Computed values

crystal & symmetry & system & method & remark & result \\
\hline
stack of MoSe2, MoSe2 and WSe2 (bottom to top) in AbA BcB AbA stacking & - & sites lettered from the bottom, anions in capitals, strained to a common lattice & optB86b-vdW & not checked against measurements; sensitive to the choice of valence shells & binding energy per interface between layers 24.95 meV/Å^2 \\
transition state for the insertion reaction W(CH3)6 + SiCl2 → W(SiCl2CH3)(CH3)5 in the gas phase & - & singlet path & ωB97X-V & - & r(W–C) for the bond being broken 2.17 Å; W-C Mayer bond order (breaking bond) 1.02; bond-forming W···Si distance 3.35 Å; Mayer bond index for the forming W-Si bond 0.25; bond-forming Si···C distance 2.91 Å; Mayer bond index for the forming Si-C bond 0.09 \\
ZrSi2 & Cmcm & helium trapped by the zirconium vacancy, He next to 10 Si & DFT-r2SCAN & rough, from a coarse k-mesh & relaxation volume -4.8 Å³ \\
alpha-GaN & - & Ga-site In complexed with Ga-site Mg, charge 0, spin 1/2, about C1 symmetry, nucleus: In with 4 N at 2.07 to 2.13 Å, part of the defect, 4.6 Å from the atom with the most spin & DFT-HSE06 & may not be the lowest state of this charge; the cell is far too small for this state; sensitive to the k-mesh & NQCC of ¹¹⁵In -92.7 MHz; EFG asymmetry (V_xx − V_yy)/V_zz 0.52; spin density integrated over the atom's Voronoi cell -0.001 electrons; PAW-sphere s spin population of the atom -0.002 electrons; p-projected spin magnetization within the atom's PAW sphere 0.001 electrons; d-orbital spin population in the atom's PAW sphere 0.003 electrons \\
diamond-cubic Ge & Fd-3m & I on Ge's site & DD-RSH-CAM & a charge may not be stable; this method missed its lab check & lowest stable charge state q -1 e \\
the reaction AlH3(N(CH3)3)* → AlH3* + N(CH3)3* on Ir(111) precovered with 1.9 hfac per nm² & - & 1.61 nm² cell, hfac: hexafluoroacetylacetonate & RPBE//rev-vdW-DF2 & the barrier may be too high, as the path starts above the reactants' lowest state; only an estimate, as no saddle converged; further bonds break past the saddle & TS energy vs. gas-phase reactant -0.63 eV \\
aminated monoclinic HfO2(001), with 3.8 bridging NH2 and 3.8 bridging OH per nm² & - & surface O atom (bonded to 2 Hf, and to Hf of the adsorbate; accepting an H bond from O; 0.4 Å below the adsorbate-free surface's top heavy atom) beside intact adsorbed HfCl4, coverage 0.95 per nm² & HSE06 ΔSCF on r²SCAN+rVV10 geometries & its lab check passed, but had no case like this; the surface is metastable, as it has a lower form & E_B(O 1s) (adsorbate-free surface E_vac = 0, calibrated to one experimental line) 535.06 eV; O 1s binding energy shift relative to the substrate peak 0.36 eV \\
gaseous GaHCl2 & - & name: dichlorohydridogallium & G0W0@ωB97X-D3(BJ)//ωB97X-D3(BJ) & not checked against measurements & ionization energy of occupied level 2, counted from the highest, degenerate levels grouped 11.9 eV; ionization energy of occupied level 3, counted from the highest, degenerate levels grouped 12.6 eV; ionization energy of occupied level 4, counted from the highest, degenerate levels grouped 13.3 eV; ionization energy of occupied level 5, counted from the highest, degenerate levels grouped 13.4 eV; ionization energy of occupied level 6, counted from the highest, degenerate levels grouped 16.3 eV; ionization energy of occupied level 7, counted from the highest, degenerate levels grouped 24.7 eV \\